With transition-state theory on rev-vdW-DF2//r²SCAN+rVV10, we obtain for the reaction AlHMe2 → AlHMe* + Me* (AlHMe2 = hydridodimethylaluminium) on clean Ru(0001) (10 Pa gas pressure, 1.01 nm² cell) (remark: this method missed its lab check on sticking probabilities; an upper limit; no saddle was found) a log10 γ (γ = reaction probability per collision) at 250 °C of 0.0.

Calculations on the reaction [C4H9S]* + CoCp2 → C5H5* + [C4H9S]Co(C5H5) (CoCp2 = bis(cyclopentadienyl)cobalt) at a full inhibitor layer of butanethiol (bound by BuSH → C4H9S* + ½ H2; 6.1 per nm²) on bare Co(0001) (1.47 nm² cell, gas at 10 Pa) with transition-state theory on rev-vdW-DF2//r²SCAN+rVV10 (remark: not checked against measurements; a structure isn't fully relaxed; an inhibitor lifts off the surface, over an unknown barrier; from a constrained structure, not a true saddle; with estimated vibrations) yield a log10 γ (γ = reaction probability per collision) at 250 °C of -48.5.

Calculations on the reaction [CH3O3S]* + MoO2Cl2 → Cl* + [CH3O3S]MoO2Cl* at a full inhibitor layer of methanesulfonic acid (bound by MeSO3H → CH3SO3* + ½ H2; 5.6 per nm²) on bare TiN(100) (1.78 nm² cell, gas at 10 Pa) with transition-state theory on r²SCAN+rVV10 (remark: not checked against measurements; from a constrained structure, not a true saddle; with estimated vibrations) yield a log10 γ (γ = reaction probability per collision) at 400 °C of -36.6.

Calculations on the reaction [C6H6N]* + Hf(NMe2)4 → NMe2* + [C6H6N]Hf(NMe2)3 (Hf(NMe2)4 = tetrakis(dimethylamido)hafnium) at a full inhibitor layer of aniline (bound by aniline + OH* → C6H6N* + H2O; 4.9 per nm²), less one molecule per cell, on hydroxylated wz-ZnO(0001) slab with a bridging OH surface density of 5.6 nm⁻² (10 Pa gas pressure, 1.44 nm² cell) with transition-state theory on r²SCAN+rVV10 (remark: not checked against measurements; a higher saddle may lie on the way; a surface atom is drawn up, over an unknown barrier; no saddle was found; the polar slab has an unscreened field; the products lie above the transition state; with estimated vibrations) yield a log10 γ (γ = reaction probability per collision) at 250 °C of -31.8.

Calculations on the reaction Ru(cymene)(C6H7)* + H2 → Ru(C6H7)(H2)* + cymene (with the co-reactant's H-H bond parted) on Cu2O(100) with 5.6 bridging OH per nm² (a model of copper's native oxide), carrying the product of Ru(cymene)(chd) → C16H21Ru* + H* (by C-H scission, and then H2O leaves to the gas, taking the surface's OH with it) (10 Pa gas pressure, 1.43 nm² cell) with transition-state theory on optB88-vdW//r²SCAN+rVV10 (remark: not checked against measurements; a lower path may exist; from a constrained structure, not a true saddle; the precursor's own reaction is doubtful; with estimated vibrations) yield a log10 γ (γ = reaction probability per collision) at 250 °C of -15.5.

With transition-state theory on r²SCAN+rVV10, we obtain for the reaction Mo(C6H6)2 → C12H11Mo* + H* (by C-H scission) at a full inhibitor layer of aniline (bound by aniline → C6H6N* + ½ H2; 2.7 per nm²), less one molecule per cell, on clean W(110) (10 Pa gas pressure, 1.48 nm² cell) (remark: not checked against measurements; a spectator ligand has slipped on or left its metal; a structure isn't fully relaxed; an unconfirmed saddle; other bonds change too; with estimated vibrations) a log10 γ (γ = reaction probability per collision) at 250 °C of 0.0.

With transition-state theory on optB88-vdW//r²SCAN+rVV10, we obtain for the reaction [C6H6N]* + MoCl5 → Cl* + [C6H6N]MoCl4 at a full inhibitor layer of aniline (bound by aniline → C6H6N* + H*; 4.5 per nm²) on bare TiSi2(001) in the C54 phase (10 Pa gas pressure, 1.57 nm² cell) (remark: not checked against measurements; from a constrained structure, not a true saddle; the slab has a lower form; with estimated vibrations) a log10 γ (γ = reaction probability per collision) at 400 °C of -15.4.

Calculations on the reaction C4H12NSi* + NH3 → C4H14N2Si + H* at a full inhibitor layer of bis(dimethylamino)dimethylsilane (bound by SiMe2(NMe2)2 → SiC4H12N* + C2H6N*; 1.3 per nm²) on bare cubic TaN(100), distorted (1.54 nm² cell, gas at 10 Pa) with transition-state theory on rev-vdW-DF2//r²SCAN+rVV10 (remark: r2SCAN+rVV10 missed its lab check on layers' densities and losses; from a constrained structure, not a true saddle; its electronic state is in doubt; the ideal slab's distortion is peculiar to this cell; with estimated vibrations) yield a log10 γ (γ = reaction probability per collision) at 250 °C of -18.7.

With transition-state theory on rev-vdW-DF2//r²SCAN+rVV10, we obtain for the reaction O-H* + NiCp2 → O-Ni(C5H5)* + CpH (NiCp2 = bis(cyclopentadienyl)nickel) on a-SiO2 (4.1 OH/nm²) (10 Pa gas pressure, 1.45 nm² cell) (remark: this method missed its lab check on sticking probabilities; one patch of a glass that a learned potential made; the reference surface relaxed to a lower form; the slab has a lower form) a log10 γ (γ = reaction probability per collision) at 250 °C of -6.4.

With transition-state theory on ωB97M-V//r²SCAN+rVV10, we obtain for the reaction N-H* + Ru(EtCp)(NC4H4) → N-Ru(EtCp)* + pyrrole (Ru(EtCp)(NC4H4) = (ethylcyclopentadienyl)(pyrrolyl)ruthenium) on a-Si3N4 with an areal density of 4.3 per nm² for NH2 and 4.3 per nm² for NH (10 Pa gas pressure, 1.16 nm² cell) (remark: r2SCAN+rVV10 missed its lab check on sticking probabilities; its edge-sharing tetrahedra may be unusually reactive; one patch of a glass that a learned potential made; the slab has a lower form) a log10 γ (γ = reaction probability per collision) at 250 °C of -10.6.

With transition-state theory on r²SCAN+rVV10, we obtain for the reaction MoO2Cl2 → MoO2Cl* + Cl* at a full inhibitor layer of (dimethylamino)dimethyl(3,3,3-trifluoropropyl)silane (bound by SiMe2(C2H4CF3)(NMe2) → SiC7H15NF3* + ½ H2; 2.0 per nm²) on clean Mo(110) (10 Pa gas pressure, 1.54 nm² cell) (remark: not checked against measurements; an upper limit; the inhibitors move aside, over an unknown barrier; with estimated vibrations) a log10 γ (γ = reaction probability per collision) at 400 °C of 0.0.

With transition-state theory on r²SCAN+rVV10, we obtain for the reaction O-H* + HfCp(NMe2)3 → O-Hf(C5H5)(NMe2)2* + HNMe2 (HfCp(NMe2)3 = (cyclopentadienyl)tris(dimethylamido)hafnium) on wurtzite-type CoO(0001) surface with a bridging OH coverage of 5.7 nm⁻² (model of the native oxide of Co) (10 Pa gas pressure, 1.40 nm² cell) (remark: this method missed its lab check on sticking probabilities; an upper limit; no saddle was found) a log10 γ (γ = reaction probability per collision) at 250 °C of 0.0.

With transition-state theory on optB88-vdW//r²SCAN+rVV10, we obtain for the reaction [C6H6N]* + Ru(EtCp)(NC4H4) → EtCp* + [C6H6N]Ru(NC4H4) (Ru(EtCp)(NC4H4) = (ethylcyclopentadienyl)(pyrrolyl)ruthenium) at a full inhibitor layer of aniline (bound by aniline → C6H6N* + ½ H2; 5.4 per nm²) on clean Cu(111) (10 Pa gas pressure, 1.48 nm² cell) (remark: not checked against measurements; a higher saddle may lie on the way; a surface atom is drawn up, over an unknown barrier; no saddle was found; the products lie above the transition state; with estimated vibrations) a log10 γ (γ = reaction probability per collision) at 250 °C of -38.7.

With transition-state theory on rev-vdW-DF2//r²SCAN+rVV10, we obtain for the reaction O-H* + WCl5 → O-WCl4* + HCl at a full inhibitor layer of acetylacetone (enol) (bound by Hacac + OH* → C5H7O2* + H2O; 3.6 per nm²), less one molecule per cell, on a-Al2O3 (7.2 OH/nm²) (10 Pa gas pressure, 1.11 nm² cell) (remark: not checked against measurements; from a constrained structure, not a true saddle; one patch of a glass that a learned potential made; the slab has a lower form; the top may be a constrained point on the way into the layer; with estimated vibrations) a log10 γ (γ = reaction probability per collision) at 400 °C of -2.3.

With transition-state theory on r²SCAN+rVV10, we obtain for the reaction [C6H6N]* + Hf(OiPr)4 → OiPr* + [C6H6N]Hf(OiPr)3 (Hf(OiPr)4 = tetraisopropoxohafnium) at a full inhibitor layer of aniline (bound by aniline + OH* → C6H6N* + H2O; 4.2 per nm²), less one molecule per cell, on a-HfO2 (6.7 OH/nm²) (10 Pa gas pressure, 1.19 nm² cell) (remark: not checked against measurements; from a constrained structure, not a true saddle; one patch of a glass that a learned potential made; with estimated vibrations) a log10 γ (γ = reaction probability per collision) at 250 °C of -6.6.

Calculations on the reaction Mo(PhEt)2 → Mo(PhEt)* + PhEt (Mo(PhEt)2 = bis(ethylbenzene)molybdenum) on H-passivated 4H-SiC(0001) with one H atom per top-layer Si (10 Pa gas pressure, 0.98 nm² cell) with transition-state theory on r²SCAN+rVV10 (remark: this method missed its lab check on sticking probabilities; a lower path may exist; a structure isn't fully relaxed; on the hexagonally stacked one of this polytype's two terraces) yield a log10 γ (γ = reaction probability per collision) at 250 °C of -19.5.

Calculations on the reaction MoO2Cl2 → MoO2Cl* + Cl* on bare WC(0001), ending in W (0.88 nm² cell, gas at 10 Pa) with transition-state theory on rev-vdW-DF2//r²SCAN+rVV10 (remark: this method missed its lab check on sticking probabilities; a lower, reacted state exists; an upper limit; no saddle was found) yield a log10 γ (γ = reaction probability per collision) at 250 °C of 0.0.

Calculations on the reaction Ru(Et-chd)* + H2 → Ru(H2)* + Et-chd (with the co-reactant's H-H bond parted) on amorphous Ta2O5 with 4.7 OH per nm², carrying the product of Ru(PhEt)(Et-chd) → RuC8H12* + C8H10* (and then C8H10 leaves to the gas) (10 Pa gas pressure, 1.27 nm² cell) with transition-state theory on optB88-vdW//r²SCAN+rVV10 (remark: not checked against measurements; a barrierless path may exist; a higher saddle may lie on the way; a lower path may exist; one patch of a glass that a learned potential made; the precursor's own reaction is doubtful; the slab has a lower form) yield a log10 γ (γ = reaction probability per collision) at 250 °C of -14.3.

Calculations on the reaction [C4H9S]* + MoO2Cl2 → Cl* + [C4H9S]MoO2Cl at a full inhibitor layer of butanethiol (bound by BuSH → C4H9S* + ½ H2; 6.5 per nm²), less one molecule per cell, on bare NiAl(110) (0.92 nm² cell, gas at 10 Pa) with transition-state theory on rev-vdW-DF2//r²SCAN+rVV10 (remark: not checked against measurements; from a constrained structure, not a true saddle; the products lie above the transition state; the reference layer relaxed to a lower form; the top may be a constrained point on the way into the layer; with estimated vibrations) yield a log10 γ (γ = reaction probability per collision) at 400 °C of -2.6.

Calculations on the reaction [C4H9S]* + Ru(EtCp)2 → EtCp* + [C4H9S]Ru(EtCp) (Ru(EtCp)2 = bis(ethylcyclopentadienyl)ruthenium) at a full inhibitor layer of butanethiol (bound by BuSH + OH* → C4H9S* + H2O; 3.8 per nm²), less one molecule per cell, on disordered RuO2 layer on Ru(0001), with 3.8 OH per nm² (a model of ruthenium's native oxide) (1.57 nm² cell, gas at 10 Pa) with transition-state theory on r²SCAN+rVV10 (remark: not checked against measurements; from a constrained structure, not a true saddle; its electronic state is in doubt; one patch of a glass that a learned potential made; the reference layer relaxed to a lower form; with estimated vibrations) yield a log10 γ (γ = reaction probability per collision) at 250 °C of -30.5.

Calculations on the reaction [C4H9S]* + MoCl5 → Cl* + [C4H9S]MoCl4 at a full inhibitor layer of butanethiol (bound by BuSH → C4H9S* + H*; 4.4 per nm²) on NiSi(010) without adsorbates, in the Pnma convention that takes b as the shortest axis (10 Pa gas pressure, 1.13 nm² cell) with transition-state theory on optB88-vdW//r²SCAN+rVV10 (remark: not checked against measurements; each molecule is taken to wait as the bound ion; from a constrained structure, not a true saddle; the products lie above the transition state; the slab has a lower form; with estimated vibrations) yield a log10 γ (γ = reaction probability per collision) at 400 °C of -3.9.

Calculations on the reaction [C4H9S]* + MoCl5 → Cl* + [C4H9S]MoCl4 at a full inhibitor layer of butanethiol (bound by BuSH + OH* → C4H9S* + H2O; 5.8 per nm²) on hydroxylated hexagonal La2O3(0001) slab with a surface OH concentration of 10.0 nm⁻² (10 Pa gas pressure, 1.20 nm² cell) with transition-state theory on HSE06-D3(BJ)//r²SCAN+rVV10 (remark: not checked against measurements; a higher saddle may lie on the way; an unconfirmed saddle; the slab has a lower form; the surface has many forms, and lower ones may exist; with estimated vibrations) yield a log10 γ (γ = reaction probability per collision) at 400 °C of -20.4.

Calculations on the reaction MoOCl4* + H2 → MoHOCl3* + HCl on amorphous MoO3 with 4.1 OH per nm² (a model of molybdenum's native oxide), carrying the product of O-H* + MoCl5 → O-MoCl4* + HCl (with that O pulled off the surface) (10 Pa gas pressure, 1.46 nm² cell) with transition-state theory on r²SCAN+rVV10 (remark: not checked against measurements; an approximate top, which may be no true saddle; one patch of a glass that a learned potential made; the precursor's own reaction is doubtful; with estimated vibrations) yield a log10 γ (γ = reaction probability per collision) at 250 °C of -14.6.

With transition-state theory on r²SCAN+rVV10, we obtain for the reaction O-H* + Hf(NMe2)4 → O-Hf(NMe2)3* + HNMe2 (Hf(NMe2)4 = tetrakis(dimethylamido)hafnium) on hydroxylated rutile SnO2(110), with 4.7 terminal OH and 4.7 bridging OH per nm² (1.29 nm² cell, gas at 10 Pa) (remark: this method missed its lab check on sticking probabilities; a lower, reacted state exists; an upper limit; no saddle was found; sensitive to the slab's thickness) a log10 γ (γ = reaction probability per collision) at 250 °C of 0.0.